First-principles data

compound & symmetry & case & method & remark & result \\
\hline
TiSi$_2$ (titanium disilicide) & Fddd & (113) face, outer planes as cut: Si/Ti/Ti/Si at depths of 0.0/0.2/0.8/1.0 Å, axes: 4.8 × 8.3 × 8.5 Å & optB88-vdW//rev-vdW-DF2 & not checked against measurements; in this method the crystal is unstable against its neighbouring phases; the surface reconstructs far from this termination & surface formation energy (at mid-range chemical potentials) 2.3 J/m^2 \\
unsupported 8-cation-layer (100) slab cleaved from ferroelectric o-Hf$_{0.5}$Zr$_{0.5}$O$_2$ (Pca21) & - & polar axis c, Hf and Zr in alternate planes, bare & r2SCAN on r2SCAN+rVV10 geometries & not checked against measurements & surface formation energy (mean of both faces) 1.6 J/m^2; total energy relative to the bulk m-phase (P21/c) 374.8 meV per cation; bulk energy of the parent phase with respect to monoclinic P21/c bulk 54.6 meV per cation; vacuum level of the positively polarized surface relative to the negatively polarized surface -0.30 eV \\
slab model of the monoclinic ZrO$_2$ (101) surface (P21/c, free-standing, 7 cation layers) & - & bare & LDA on r2SCAN+rVV10 geometries & not checked against measurements & surface formation energy (mean of both faces) 1.9 J/m^2; total energy relative to the bulk m-phase (P21/c) 688.6 meV per cation; magnitude of the vacuum-level offset between the two faces 0.00 eV \\
CuAl & C2/m & (201) surface, outer planes as cut: AlCu/Al/Cu2/Cu at depths of 0.0/0.1/0.7/0.8 Å, axes: 12.1 × 4.1 × 6.9 Å & rev-vdW-DF2 & not checked against measurements & surface formation energy (at mid-range chemical potentials) 1.4 J/m^2; surface formation energy (Al-poor limit) 1.4 J/m^2; surface formation energy (Al-rich limit) 1.5 J/m^2 \\
a free-standing (100) film of 4 cation layers cut from rock salt (Fm-3m) ZnO & - & bare & HSE06 on r2SCAN+rVV10 geometries & not checked against measurements & surface formation energy (mean of both faces) 0.7 J/m^2; energy relative to bulk wurtzite (P63mc) 450.6 meV per cation; energy of the crystal that it was cut from relative to the bulk wurtzite (P63mc) phase 265.5 meV per cation; magnitude of the vacuum-level offset between the two faces 0.00 eV \\
NiSi & Pnma & (110) surface, outer planes as cut: Si/Ni2/Si/Si at depths of 0.0/0.5/1.0/1.4 Å, axes: 5.2 × 3.4 × 5.6 Å & optB88-vdW//rev-vdW-DF2 & not checked against measurements & surface formation energy 2.0 J/m^2 \\
NbAl3 & I4/mmm & (211) surface, outer planes as cut: Al/Nb/Al/Al at depths of 0.0/0.4/0.8/1.3 Å, axes: 3.8 × 3.8 × 8.6 Å & optB88-vdW//rev-vdW-DF2 & not checked against measurements & surface formation energy (at mid-range chemical potentials) 2.1 J/m^2 \\
substrate-free ultrathin HfO$_2$ film (polar orthorhombic Pmn21 parent phase, (110) orientation, 5 cation layers) & - & indexed on a 3.4 × 5.1 × 3.8 Å cell, at +1.5% biaxial strain, bare & LDA on r2SCAN+rVV10 geometries & not checked against measurements & surface formation energy (mean of both faces, relative to the equally strained crystal) 1.6 J/m^2; ΔE vs. unstrained bulk m-phase (P21/c) 628.0 meV per cation; energy of the corresponding bulk at the same strain with respect to unstrained monoclinic (P21/c) bulk 133.4 meV per cation; magnitude of the vacuum-level offset between the two faces 0.01 eV \\
a free-standing (100) film of 6 cation layers cut from rutile (P42/mnm) TiO2 & - & 2×2 cell, with 5 H2O taken up on each face per 54 Å² cell & one-shot HSE06 on r2SCAN+rVV10 orbitals and geometries & the same calculation in r2SCAN+rVV10 missed its lab check & surface formation energy (mean of both faces, relative to the crystal and free H2O at 0 K) -0.3 J/m^2; adsorption energy per H$_2$O relative to the bare film (negative if favorable) -0.739 eV \\
Ru (ruthenium) & P6$_3$/mmc & (11$\bar{2}$6) face, unreconstructed, vicinal to (0001) & LDA on rescaled PBEsol geometries & not checked against measurements & surface formation energy 3.8 J/m^2 \\
free-standing (0001) film of 6 cation layers cut from layered hexagonal (P63/mmc) GaN & - & indexed on a 3.3 × 3.3 × 4.7 Å cell, bare & HSE06 on r2SCAN+rVV10 geometries & not checked against measurements & surface formation energy (mean of both faces) 0.3 J/m^2; energy relative to bulk wurtzite (P63mc) 556.4 meV per cation; energy of the crystal that it was cut from relative to the bulk wurtzite (P63mc) phase 493.2 meV per cation; magnitude of the vacuum-level offset between the two faces 0.01 eV \\
unsupported (10$\bar{1}$0) slab of corundum-type α-Al$_2$O$_3$ (space group R$\bar{3}$c) containing 6 cation layers & - & indexed on a 4.8 × 4.8 × 13.0 Å cell, bare & one-shot HSE06 on r2SCAN+rVV10 orbitals and geometries & not checked against measurements & surface formation energy (mean of both faces) 2.2 J/m^2; energy relative to the bulk α (corundum, R-3c) phase 707.8 meV per cation \\
NiSi$_2$ (nickel disilicide) & Fm$\bar{3}$m & (100) face, outer planes as cut: Ni/Si2/Ni/Si2 at depths of 0.0/1.4/2.7/4.1 Å & r2SCAN+rVV10//rev-vdW-DF2 & not checked against measurements & surface formation energy (at mid-range chemical potentials) 2.1 J/m^2 \\
a free-standing (01-11) film of 8 cation layers cut from hexagonal (P-3m1) La2O3 & - & indexed on a 3.9 × 3.9 × 6.1 Å cell, bare & LDA on r2SCAN+rVV10 geometries & not checked against measurements & surface formation energy (mean of both faces) 0.9 J/m^2; energy relative to the bulk hexagonal (P-3m1) phase 182.9 meV per cation; magnitude of the vacuum-level offset between the two faces 0.00 eV \\
RhSi (rhodium silicide) & Pnma & (201) face, outer planes as cut: Si/Rh/RhSi/RhSi at depths of 0.0/0.3/0.6/1.6 Å, axes: 5.6 × 3.1 × 6.4 Å & rev-vdW-DF2 & not checked against measurements & surface formation energy 2.5 J/m^2 \\
CoSi (cobalt monosilicide) & P2$_1$3 & (301) face, outer planes as cut: Si/Si/Si2/Co at depths of 0.0/0.1/0.3/0.6 Å & r2SCAN+rVV10//rev-vdW-DF2 & not checked against measurements & surface formation energy (at mid-range chemical potentials) 2.5 J/m^2 \\